Computed values

We ran vdW-DF2 on tBuOH adsorbed on bare TiN(100) (non-dissociative adsorption, θ = 0.86 nm⁻²) and found that its shortest bond from adsorbate O to surface Ti is 2.34 Å.